We ran r²SCAN on W on Hf's site in HfC (Fm-3m) and found that its Bader charge of W is 1.82 e, its magnetic moment of W is 0 μB, its relaxation volume is -5.9 Å³ and its shortest W-C distance is 2.24 Å.

We ran harmonic transition-state theory on RPBE//rev-vdW-DF2 on the reaction Ru(EtCp)2* → Ru(cyclo[C(CH2CH3)CCHCHCH])(EtCp)* + H* on Ru(10-15) (remark: an adsorbate's ring lies on the surface, and has nearly left its metal; the barrier may be too low, as DFT didn't follow the whole path) and found that its log10 of the backward rate constant in s⁻¹ (300 °C, per site at unit coverages) is -8.1.

When the gas-phase abstraction SiH(CH3)3 + Br → SiH(CH2)(CH3)2 + HBr is calculated with ωB97X-D3(BJ), the reaction entropy at 298 K and 1 bar is 42.0 J/(mol K) and the zero-point contribution to the reaction enthalpy is -20.2 kJ/mol.

When Al(111) surface alloy with 25 at.% Pd in the outermost layer is calculated with PBEsol (remark: the added element's arrangement is assumed), the work function is 4.11 eV.

We ran rev-vdW-DF2//r2SCAN+rVV10 on the reaction InCH3(g) → InCH3* (adsorption of a growth species) on AlSb(110) clean surface (A = 1.61 nm² per surface cell) (remark: not checked against measurements) and found that its adsorption energy (negative if bound) is -1.59 eV.

When (Mg, Si) co-doped layered hexagonal AlN with 8.33% Mg and 8.33% Si on the cation sites, layers held flat (Al$_{40}$Mg$_4$Si$_4$N$_{48}$ SQS supercell, one configuration, coherent with wurtzite (0001) at -1% biaxial strain) is calculated with HSE06 on r2SCAN+rVV10 geometries (remark: this method missed its lab check), the computed band gap (counting any defect levels) is 4.62 eV.

We ran r²SCAN on an In atom (bonded to 5 O; 2.88 Å from the defect) at an O vacancy holding two H (charge +2; as one H on metal and a hydroxyl; the missing O was bonded to 1 In and 2 Zn; nearest metals Zn at 1.9 Å, Zn at 2.0 Å, In at 2.2 Å, Zn at 2.7 Å and Zn at 3.1 Å) in amorphous In-Ga-Zn oxide (In:Ga:Zn = 5:1:6) (remark: such values missed their lab check, which had only other elements; a learned potential made the glass) and found that its quadrupole coupling C_Q of ¹¹⁵In is 283 MHz and its field-gradient asymmetry η is 0.26.

When an extra Rh atom in amorphous SiOₓ with x = 1.75 (charge +3, Fermi level at mid-gap, mean over cells' lowest sites) is calculated with r²SCAN (remark: not checked against measurements; the glass is a bond-switching model; charge or spin leaves the guest in some cells; an electronic state is unsure), the solution energy (against bulk Rh) is 9.41 eV and the solution energy (against a free Rh atom) is 4.01 eV.

When a vacancy–gallium defect pair (Vac$_{\mathrm{O}}$–Ga$_{\mathrm{Al}}$) in corundum (Al$_2$O$_3$) (charge +1, spin 1/2, about C1 symmetry, nucleus: O with 4 Al at 1.88 to 1.96 Å, 3.13 Å from the atom with the most spin) is calculated with r2SCAN on HSE06 geometries (remark: this charge is never the stable one), the quadrupole coupling eQVzz/h of ¹⁷O is 2.63 MHz and the net spin on the atom (in its Voronoi cell) is 0.035 electrons.

When the band of the skeletal bend at OH bonded to Ga and In (mixed with the skeletal bend at C bonded to three C and N; In-O stretch of OH bonded to Ga and In; one mode per cell) at the reacting site before the step O-H* + O-SiH2(NHtBu)* → (O)2SiH2* + tBuNH2 (earlier: SiH2(NHtBu)2 binds at O-H and loses NHtBu as tBuNH2) on a-InGaZnO$_4$ (6.9 OH/nm²) (in-plane cell area of 1.2 nm²) is calculated with PBEsol (remark: not checked against measurements; one small patch, and a learned potential made the glass; less sure, as it couples to atoms that were held), the infrared intensity (per cell, field normal to the surface) is 0.0 km/mol.

When the reaction Al(CH$_3$)$_2$Cl* → Al(CH$_3$)Cl* + CH$_3$* on Al-terminated Al$_3$Ti(110) precovered with 3.6 CH$_3$CH(CH$_3$)O per nm² (in-plane cell area 1.4 nm²) is calculated with harmonic transition-state theory on rev-vdW-DF2 (remark: this method missed its lab check on clean surfaces' barriers; the layer rearranges into a higher form than its reference, and a lower one may exist; no saddle, and the path may rise further; may be too fast, as any rise to the separated fragments isn't counted), the log10 of the reaction probability per collision from the gas (300 °C, if the layer doesn't block it) is -2.9.

We ran optB86b-vdW on a bilayer of MoSiGeN4 (N-Si-N-Mo-N-Ge-N from the bottom) on MoSi2N4 sliding from AbBcBbA BcCaCcB to AbBcBbA CaAbAaC stacking (anion positions in capital letters, lowest plane first, strained to remove the lattice mismatch) (remark: not checked against measurements; this method probably binds layers somewhat too strongly) and found that its interlayer binding energy (in AbBcBbA BcCaCcB stacking) is 26.81 meV/Å², its sliding barrier (out of AbBcBbA BcCaCcB stacking) is 12.43 meV per unit cell, its sliding barrier per area (out of AbBcBbA BcCaCcB stacking) is 1.675 meV/Å² and its sliding barrier (out of AbBcBbA CaAbAaC stacking) is 12.40 meV per unit cell.

When CHOH(ads) → COH(ads) + H(ads) on RuAl(110) with mixed Al/Ru termination is calculated with harmonic transition-state theory on RPBE//rev-vdW-DF2 (remark: the saddle is mainly another motion than the bond's breaking), the log10 of the forward rate constant in s⁻¹ (200 °C) is 11.0, the log10 of the forward rate constant in s⁻¹ (300 °C) is 11.4, the log10 of the forward rate constant in s⁻¹ (400 °C) is 11.7 and the log10 of the backward rate constant in s⁻¹ (300 °C, per site at unit coverages) is 3.3.

When Ga2O3 (R-3c) (corundum-type structure, in shear on (0001) along [2-1-10], other stresses relaxed) is calculated with PBEsol (remark: the same calculation in r2SCAN missed its lab check), the ideal shear strength (first peak of the true stress) is 9.43 GPa.

When phosphorus at an interstitial site in trigonal Te is calculated with HSE06 (remark: an unsure finite-size correction; a lower state may be missing; a charge may not be stable; this method missed its lab check on levels), the zero phonon line (hole capture at charge 0) is 0.36 eV.

When a C atom (in C11H24HfN3; bonded to H, 2 C and Hf; one of 5 alike) of reacted HfCp(NMe2)3 (turned into C11H24HfN3 (with H from the slab, on Hf and O)) on hydroxylated monoclinic HfO2(001), with 7.6 bridging OH per nm² (coverage 0.95 per nm²) is calculated with r2SCAN ΔSCF on r2SCAN+rVV10 geometries (remark: not checked against measurements; other products may be lower), the core-level C 1s binding-energy shift (relative to C bonded to H, 2 C and Hf in gaseous HfCp(NMe2)3) is 0.10 eV, the initial-state part of the C 1s shift (relative to C bonded to H, 2 C and Hf in gaseous HfCp(NMe2)3) is 0.99 eV and the final-state (screening) part of the C 1s shift (relative to C bonded to H, 2 C and Hf in gaseous HfCp(NMe2)3) is -0.89 eV.

We ran r²SCAN on cleavage through a sheet of Mg on Cu sites in the (100) plane of Cu (Fm-3m) (3.92 Mg per nm² or 1 per 4 primitive cells of the plane, neutral cell, cut between atomic planes 1.79 Å apart, with Mg on the relaxed surface after cleaving) and found that its work function (of the face with Mg) is 4.00 eV.

When the reaction Co* + 2 Cl* + Hdmae(g) → Co vacancy + CoCl(dmae)(g) + HCl(g) (dmae = 2-dimethylaminoethoxide) at a top Co atom (originally bonded to 5 Cl) on CoCl$_2$ (10-14) (surface area of 1.49 nm² per cell) is calculated with RPBE//r2SCAN+rVV10 (remark: r2SCAN+rVV10 missed its lab check on which materials etch; its electronic state is in doubt), the overall reaction energy per atom removed is 1.05 eV.

When gallium substituting for phosphorus in InP (charge -1, spin 1/2, about C1 symmetry, nucleus: P with 4 In at 2.55 to 2.62 Å, 4.09 Å from the atom with the most spin) is calculated with HSE06 (remark: the isotropic part lacks core polarization), the principal ³¹P hyperfine value (smallest in size) is 60.4 MHz, the principal ³¹P hyperfine value (middle in size) is 61.6 MHz and the principal ³¹P hyperfine value (largest in size) is 113 MHz.

When an unsupported nanowire of diameter 0.92 nm with its axis along [110], made of Pt$_2$Si (I4/mmm) (24 atoms/cell, cell formula Pt$_{16}$Si$_8$) is calculated with RPBE on rescaled r2SCAN geometries, the computed band gap is 0.09 eV.

When one N2 molecule in non-crystalline GeSe$_2$ (at the minimum-energy site of one simulation cell, centre 3.5 Å from the closest atom of the guest-free glass, closest contact N···Se = 3.53 Å) is calculated with r2SCAN+rVV10 (remark: not checked against measurements; a learned potential made the glass), the solution energy (from the free gas, negative if bound) is -0.23 eV and the zero-point correction to the solution energy is 0.02 eV.

We ran LAK on r2SCAN+rVV10 geometries on γ-InSe in space group R3m with P on 2% of its Se sites, N(P) = 3.4×10²⁰ cm⁻³ (bulk vdW solid, neutral dopant array, 3-fold In-coordinated site in the lower half of the layer (z), undoped-host lattice parameters from r2SCAN+rVV10, site point group 3m, SOC off) (remark: the same calculation in HSE06 missed its lab check; another form is close in energy, and other methods may prefer it) and found that its optical effective mass along c (undoped host with as many holes in rigid bands) is 0.219 m_e and its optical effective mass perpendicular to c (undoped host with as many holes in rigid bands) is 1.44 m_e.

When the gas-phase oxidative addition TaHCp2 + Cl2 → TaHCp2Cl2 is calculated with collision theory for hard spheres 5 Å across (remark: not checked against measurements; no saddle was found, and the real rate may be far lower; one step's saddle wasn't found in DFT; needs a change of spin, so may be far slower; may be far slower at low pressure), the log10 of an upper bound on the rate constant in cm³ molecule⁻¹ s⁻¹ (100 °C, singlet path, high-pressure limit) is -9.5, the log10 of an upper bound on the rate constant in cm³ molecule⁻¹ s⁻¹ (200 °C, singlet path, high-pressure limit) is -9.5, the log10 of an upper bound on the rate constant in cm³ molecule⁻¹ s⁻¹ (300 °C, singlet path, high-pressure limit) is -9.4 and the log10 of an upper bound on the rate constant in cm³ molecule⁻¹ s⁻¹ (400 °C, singlet path, high-pressure limit) is -9.4.

When chromium diffusing by the vacancy mechanism in AlSc (Pm-3m) (on the Al sublattice, in a pair with one Al vacancy) is calculated with optB86b-vdW on r2SCAN geometries (remark: the same calculation in r2SCAN missed its lab check; the whole cell distorts, so it may depend on the cell's size; an upper bound), the activation energy of diffusion at a fixed vacancy concentration is 2.63 eV.

We ran r²SCAN on rhenium substituting for indium in AlInP$_2$ (P-4m2) (remark: the spin is unsure) and found that its local moment on the Re atom (charge -1, in its PAW sphere) is 0.45 μB.

When the Ir(acac)* + H* ⟶ Ir* + Hacac* step on Ir(100) (Hacac: acetylacetone (enol), acac: acetylacetonate) is calculated with r2SCAN+rVV10//rev-vdW-DF2 (remark: the same calculation in rev-vdW-DF2 missed its lab check; the saddle is only one stage's, and another may be higher; DFT didn't follow the whole path), the activation barrier from the separately adsorbed reactants is 1.70 eV.

When the reaction O-H* + O-SiMe(OMe)2* → (O)2SiMe(OMe)* + MeOH (later ligand exchange; following O-H* + SiMe(OMe)3 → O-SiMe(OMe)2* + MeOH; the grafted Si is bonded to one O of the surface) on amorphous SiO2 with 4.1 OH per nm² (1.45 nm² cell) is calculated with transition-state theory on r2SCAN+rVV10 (remark: this method missed its lab check on barriers; one patch of a glass that a learned potential made), the log10 of the rate constant of crossing the barrier in s⁻¹ (100 °C) is -2.5, the log10 of the rate constant of crossing the barrier in s⁻¹ (200 °C) is 0.4, the log10 of the rate constant of crossing the barrier in s⁻¹ (300 °C) is 2.3 and the log10 of the rate constant of crossing the barrier in s⁻¹ (400 °C) is 3.7.

When the reaction O-H* + ZnEt2 → O-ZnEt* + C2H6 (first ligand exchange) on hydroxylated wurtzite ZnO(10-10), with 3.0 terminal OH, 3.0 bridging OH and 3.0 H2O per nm² (1.34 nm² cell) is calculated with HSE06-D3(BJ)//r2SCAN+rVV10 (remark: not checked against measurements), the adsorption energy before reaction (negative if bound) is -0.77 eV, the reaction energy (from the separated reactants to the separated products) is -1.54 eV, the reaction energy (from the separated reactants to the separated products, at the best site found) is -1.78 eV, the reaction energy (from the separated reactants to the adsorbed products, before desorption) is -1.80 eV and the desorption energy of the gaseous product is 0.26 eV.

We ran DD-PBE0 on HSE06 geometries on a fluorine–vacancy defect pair (F$_{\mathrm{i}}$–Vac$_{\mathrm{Ge}}$) in Ge (at the measured lattice, charge -1, spin 1, about Cs symmetry, nucleus: Ge with 4 Ge at 2.45 Å, 2.45 Å from the atom with the most spin, mean of 2 alike) (remark: the ground state is unsure; probably depends on the cell's size) and found that its net spin on the atom (in its Voronoi cell) is 0.045 electrons.

When a free-standing (111) film of 6 cation layers cut from polar orthorhombic (Pca21) ZrO2 (polar axis c, with 1 × (OH⁻ added on the positive face and H⁺ added on the negative face) per 46 Å² cell) is calculated with LDA on r2SCAN+rVV10 geometries (remark: not checked against measurements), the surface energy (mean of both faces, relative to the crystal and free H2O at 0 K) is 1.10 J/m2, the energy relative to the bulk monoclinic (P21/c) phase and free H2O at 0 K is 301.1 meV per cation, the energy of the crystal that it was cut from relative to the bulk monoclinic (P21/c) phase is 40.1 meV per cation and the energy change from the bare film (per pair of charges put on the faces, taking up H2O, negative if favorable) is -2.674 eV.

When a shorted capacitor of polar (Pca21) Hf0.5Zr0.5O2 (001) between Mo(110) electrodes (8 cation planes thick, ordered alloy, bcc Mo strained to fit the film, abrupt single-domain model, polarization counted from cubic fluorite, with 1/2 O added and 1/2 H added for each outermost cation at its top interface, at the top electrode) is calculated with RPBE on r2SCAN+rVV10 geometries (remark: the same calculation in r2SCAN+rVV10 missed its lab check; includes any change in the interface's bonding), the change in the electron barrier on polarization switching (pointing away from the electrode minus toward it) is 0.20 eV.

When a hydrogen–vacancy defect pair (H$_{\mathrm{i}}$–Vac$_{\mathrm{Hf}}$) in zircon-type HfSiO$_4$ (charge -1, atom: O with 1 O at 1.49 Å, 1 Si at 1.71 Å and 1 Hf at 2.36 Å, 2.3 Å from the defect) is calculated with r2SCAN ΔSCF (remark: such values missed their lab check; less sure, as charge may have moved towards the hole), the core-level O 1s binding-energy shift (relative to the perfect crystal) is 2.03 eV and the final-state (screening) part of the O 1s shift (relative to the perfect crystal) is -0.27 eV.